DFT results

A S antisite on the Bi site in Bi2TeS2 in R3m (3a (0, 0, 0), allowed μi giving the lowest defect ΔHf) was studied in r²SCAN+rVV10 with HSE06 band edges, where its ΔHf (EF = E_VBM + Eg/2) equals 1.36 eV.

Vacancy-mediated O self-diffusion in hafnium titanate in P-1 (ion charge: -2, path: the easiest) was studied in HSE06 on a learned potential's paths, where its migration energy ΔEm equals 0.56 eV.

As incorporated on the Ge sublattice in barium hexafluorogermanate in R-3m was studied in HSE06, where its (+/-) defect level above the top of the valence band equals 5.31 eV and its (+/-) defect level below the bottom of the conduction band equals 3.26 eV.

Within r2SCAN, Ba2CuF6(001) in Cmce (top layer a half layer of F, then F, from the bulk band edges) is found to have an IP of 6.13 eV.